r2SCAN predicts that zinc-blende lithium fluoride has a formation energy per atom of -3.13 eV per atom. When LiF (cubic, Fm-3m) is measured, the formation enthalpy is -612.1 kJ/mol, or -3.172 eV/atom (298 K).
r2SCAN gives CuLi$_2$Sn$_2$ in I4$_1$/amd a volume per atom of 18.8 Å³/atom.
LDA predicts that AcSeTe in P4/nmm has a net magnetic moment μ of 0.00 μB/atom.
r2SCAN+rVV10 with independent particles and HSE06's gap, at long wavelengths predicts that F$_6$Hg$_3$S$_2$Si in P$\bar{3}$m1 has an independent-particle birefringence Δn in the long-wavelength limit of 0.161 and an independent-particle refractive index in the long-wavelength limit of 1.95.
r2SCAN+rVV10 gives Cr$_3$O$_{12}$RbTl$_2$ in C2/m a mean refractive index change per unit pressure of 44.93 10⁻³ per GPa, a maximum stress-optic constant C of 27.39 per TPa, a maximum acousto-optic figure of merit M$_2$ for longitudinal waves of 98.89 10⁻¹⁵ s³/kg and a maximum Brillouin figure of merit n⁷p²/(ρv) of 808 10⁻⁹ m² s/kg.
rev-vdW-DF2 predicts that KCu2S2 in I4/mmm has a volume per atom of 18.9 Å³/atom.
PBEsol, of the electrons alone gives GeOsS in Pmn21 a refr. index of 4.355 and a birefringence of 0.622.
LDA gives Ga$_4$NbNi$_5$ in P6$_3$/mmc (compare: mixture) a computed LDA band gap of 0.00 eV.